DFT results

r²SCAN gives the calcium indium nitride Ca₃InN (Pm3̄m) a first-neighbor distance r(Ca–N) of 2.46 Å and a first-neighbor distance r(Ca–In) of 3.48 Å.
r²SCAN+rVV10 gives Au2Bi3 (C2/c) a first-neighbor distance r(Au–Bi) of 2.82 Å.
r²SCAN+U gives the potassium strontium neptunium chloride KSr₂NpCl₈ (P2/m) a first-neighbor distance r(Np–Cl) of 2.74 Å, a first-neighbor distance r(Sr–Cl) of 2.84 Å and a first-neighbor distance r(K–Cl) of 3.00 Å.
r²SCAN+rVV10 predicts that the cesium silver telluride CsAgTe₂ (C2/m) has a shortest Te–Te bond length of 2.81 Å, a first-neighbor distance r(Ag–Te) of 2.85 Å and a first-neighbor distance r(Cs–Te) of 3.84 Å.
r²SCAN gives the lanthanum cerium hydride La₂Ce₂H₉ (I4/mmm) a first-neighbor distance r(Ce–H) of 2.37 Å, a first-neighbor distance r(La–H) of 2.45 Å and a shortest H–H bond length of 2.51 Å.
r²SCAN gives VFe2Al5 (I4/mmm) a first-neighbor distance r(Fe–Al) of 2.60 Å and a first-neighbor distance r(V–Al) of 2.66 Å.
r²SCAN predicts that the barium lanthanum nitride BaLaN₄ (C2) has a shortest N–N bond length of 1.25 Å, a first-neighbor distance r(La–N) of 2.42 Å and a first-neighbor distance r(Ba–N) of 2.61 Å.
r²SCAN predicts that intermetallic CuAg₂Au (I4/mmm) has a first-neighbor distance r(Cu–Au) of 2.66 Å, a first-neighbor distance r(Cu–Ag) of 2.69 Å and a shortest Ag–Ag bond length of 2.89 Å.
r²SCAN gives SrPdAuSn2 (I-4m2) a first-neighbor distance r(Au–Sn) of 2.70 Å, a first-neighbor distance r(Pd–Sn) of 2.70 Å and a first-neighbor distance r(Sr–Pd) of 3.63 Å.
r²SCAN predicts that Gd1 K2 Nb2 O8 Rb1 (P3̄m1) has a first-neighbor distance r(Nb–O) of 1.79 Å, a first-neighbor distance r(Gd–O) of 2.29 Å, a first-neighbor distance r(K–O) of 2.52 Å and a first-neighbor distance r(Rb–O) of 3.08 Å.
r²SCAN gives Sc3MgC4 (Immm) a shortest C–C bond length of 1.42 Å, a first-neighbor distance r(Mg–C) of 2.28 Å and a first-neighbor distance r(Sc–C) of 2.33 Å.
r²SCAN+rVV10 gives Cs3LaI6 (P42/m) a first-neighbor distance r(La–I) of 3.15 Å and a first-neighbor distance r(Cs–I) of 3.81 Å.
r²SCAN predicts that intermetallic HfTi₂Pd₉ (P4/mmm) has a shortest Pd–Pd bond length of 2.75 Å, a first-neighbor distance r(Ti–Pd) of 2.75 Å and a first-neighbor distance r(Hf–Pd) of 2.78 Å.
r²SCAN predicts that CaScZn2 (P4/mmm) has a first-neighbor distance r(Sc–Zn) of 2.86 Å and a first-neighbor distance r(Ca–Zn) of 3.19 Å.
r²SCAN gives intermetallic Mg₃ZrRh₄ (R3̄m) a first-neighbor distance r(Mg–Rh) of 2.66 Å and a first-neighbor distance r(Zr–Rh) of 2.68 Å.
r²SCAN+rVV10 predicts that K2CdBr4 (P21) has a first-neighbor distance r(Cd–Br) of 2.59 Å and a first-neighbor distance r(K–Br) of 3.27 Å.
r²SCAN predicts that intermetallic La₃Ag₃In₈ (Immm) has a shortest In–In bond length of 2.86 Å, a first-neighbor distance r(Ag–In) of 2.87 Å, a first-neighbor distance r(La–Ag) of 3.33 Å and a first-neighbor distance r(La–In) of 3.38 Å.
r²SCAN+U+rVV10 gives the rubidium manganese indium iodide RbMnInI₄ (P2₁/m) a first-neighbor distance r(Mn–I) of 2.69 Å, a first-neighbor distance r(In–I) of 3.46 Å and a first-neighbor distance r(Rb–I) of 3.60 Å.
r²SCAN gives intermetallic Np₂Ni₂In (P4/mbm) a shortest Ni–Ni bond length of 2.57 Å, a first-neighbor distance r(Np–Ni) of 2.81 Å and a first-neighbor distance r(Ni–In) of 2.93 Å.
r²SCAN gives ScAlB4 (Pbam) a shortest B–B bond length of 1.67 Å, a first-neighbor distance r(Al–B) of 2.22 Å and a first-neighbor distance r(Sc–B) of 2.52 Å.
r²SCAN gives Ge3 K1 O9 Sb1 (P6̄c2) a first-neighbor distance r(Ge–O) of 1.74 Å, a first-neighbor distance r(Sb–O) of 1.97 Å and a first-neighbor distance r(K–O) of 2.88 Å.
r²SCAN predicts that NiCr11S16 (C2/m) has a first-neighbor distance r(Cr–S) of 2.36 Å and a first-neighbor distance r(Ni–S) of 2.38 Å.
r²SCAN gives intermetallic Pd₂AuZn₆ (P6̄2m) a first-neighbor distance r(Pd–Zn) of 2.56 Å and a first-neighbor distance r(Au–Zn) of 2.67 Å.
r²SCAN predicts that As2 B1 Pd8 (C2/m) has a first-neighbor distance r(Pd–B) of 2.13 Å and a first-neighbor distance r(Pd–As) of 2.39 Å.
r²SCAN predicts that TiNi2Ga5 (I4/mmm) has a first-neighbor distance r(Ni–Ga) of 2.41 Å and a first-neighbor distance r(Ti–Ga) of 2.75 Å.
r²SCAN predicts that CaMgAg (Cmcm) has a first-neighbor distance r(Mg–Ag) of 2.87 Å and a first-neighbor distance r(Ca–Ag) of 3.16 Å.
r²SCAN+U+rVV10 predicts that Br2 Cl2 Cu1 K2 (Fmmm) has a first-neighbor distance r(Cu–Cl) of 2.26 Å, a first-neighbor distance r(Cu–Br) of 2.45 Å and a first-neighbor distance r(K–Cl) of 3.16 Å.
r²SCAN predicts that the sodium indium plutonium fluoride Na₂InPuF₈ (Pmmm) has a first-neighbor distance r(In–F) of 2.18 Å, a first-neighbor distance r(Na–F) of 2.34 Å and a first-neighbor distance r(Pu–F) of 2.35 Å.
r²SCAN+rVV10 predicts that Li3Y3NpTe8 (R-3m) has a first-neighbor distance r(Li–Te) of 3.03 Å, a first-neighbor distance r(Np–Te) of 3.06 Å and a first-neighbor distance r(Y–Te) of 3.07 Å.
r²SCAN predicts that the rubidium zinc fluoride Rb₂ZnF₆ (Fm3̄m) has a first-neighbor distance r(Zn–F) of 1.87 Å and a first-neighbor distance r(Rb–F) of 3.01 Å.
r²SCAN+rVV10 gives BaSrMnTe3 (Cmcm) a first-neighbor distance r(Mn–Te) of 2.71 Å, a first-neighbor distance r(Sr–Te) of 3.26 Å and a first-neighbor distance r(Ba–Te) of 3.53 Å.
r²SCAN gives the sodium manganese iron sulfide NaMnFeS₃ (P2₁/m) a first-neighbor distance r(Fe–S) of 2.26 Å, a first-neighbor distance r(Mn–S) of 2.41 Å and a first-neighbor distance r(Na–S) of 2.81 Å.